Simulation summary

compound & system & method & remark & result \\
\hline
baddeleyite-type hafnium oxide & Si dopant on a Hf site adjacent to a W dopant on a Hf site, charge 0, C1 symmetry, local vibrational mode: the 2nd highest of 2, mainly a stretch of O-Si & HSE06 at r2SCAN's lattice & its lab check passed, but had no case like this; may lie within the host's longitudinal optical band & harmonic frequency ω 866 1/cm \\
OH-terminated α-cristobalite SiO$_{2}$(101) with 4.9 single Si-OH groups per nm² & band of the wag of CH2 bonded to two C (mixed with the bend of CH bonded to two C and Ru; the higher in wavenumber of 2 such; one mode per cell) at the reacting site after the step Ru(chd)(CO)3 → Ru(chd)(CO)2* + CO (chd = 1,3-cyclohexadiene), 1.6 nm² cell & r2SCAN+rVV10 & the product may have lower forms & assigned motion's contribution to the vibrational band 60 % \\